Simulation summary

| Formula | Case | Functional | Remark | Result |
|---|---|---|---|---|
| HF(ads) → F(ads) + H(ads) on Mo(110) with 7.1 F atoms per nm² preadsorbed | 1.12 nm² cell | harmonic transition-state theory on rev-vdW-DF2 | this method missed its lab check on clean surfaces' barriers; the layer rearranges into a higher form than its reference, and a lower one may exist; an adsorbed state may be short-lived | log10(k_1/s⁻¹), forward step, T = 200 °C 9.2; log10(k_1/s⁻¹), forward step, T = 300 °C 9.9; log10(k_1/s⁻¹), forward step, T = 400 °C 10.4 |
| bond scission in CH2C(C)CHC* to give CH2CCHC* and a carbon adatom on Ru(0001) with a pre-existing oxygen adlayer of 9.8 atoms per nm² | 1.02 nm² cell | harmonic transition-state theory on r2SCAN+rVV10//rev-vdW-DF2 | the same calculation in rev-vdW-DF2 missed its lab check on clean surfaces' barriers; the layer rearranges into a higher form than its reference, and a lower one may exist; the barrier may be too high, as the path starts above the reactants' lowest state | log10(k_1/s⁻¹), forward step, T = 200 °C -8.5; log10(k_1/s⁻¹), forward step, T = 300 °C -4.7; log10(k_1/s⁻¹), forward step, T = 400 °C -2.1; base-10 logarithm of the per-site reverse rate constant in s⁻¹ at 300 °C and unit coverages 3.1 |